{"compound": "methyl-terminated amorphous SiO2 with residual OH (2.8 Si-CH3 and 1.4 OH per nm²), a model of SiOCH", "system": "reaction RuCpEt(CO)2 → Ru(C5H5)Et(CO)* + CO (RuCpEt(CO)2 = dicarbonyl(cyclopentadienyl)(ethyl)ruthenium), surface cell area 1.45 nm², p = 10 Pa", "method": "transition-state theory on r2SCAN+rVV10", "remark": "this method missed its lab check on sticking probabilities; one patch of a glass that a learned potential made; the slab may have a lower form; with estimated vibrations", "log₁₀ of the Arrhenius prefactor for the surface reaction starting from the adsorbed state, in s⁻¹, at 250 °C": 12.8, "log10 of the forward rate constant from the adsorbed state (s⁻¹) at 250 °C": -7.0}